Computed values

| crystal | theory | remark | log10 of the high-pressure-limit rate constant (cm³ molecule⁻¹ s⁻¹) at 100 °C | log10 of the high-pressure-limit rate constant (cm³ molecule⁻¹ s⁻¹) at 200 °C | log10 of the high-pressure-limit rate constant (cm³ molecule⁻¹ s⁻¹) at 300 °C | log10 of the high-pressure-limit rate constant (cm³ molecule⁻¹ s⁻¹) at 400 °C |
|---|---|---|---|---|---|---|
| oxidative addition PtCl₂(CO)₂(g) + HBr(g) → PtHBrCl₂(CO)₂(g) | transition-state theory with Eckart tunneling on PW6B95-D3(BJ)//ωB97X-D3(BJ) | the same calculation in ωB97M-V missed its lab check on rates; may be far slower at low pressure | -36.7 | -31.8 | -28.6 | -26.3 |